* Ag₃Cu₄O₈ (space group No. 12): r²SCAN volume per atom 12.0 Å³/atom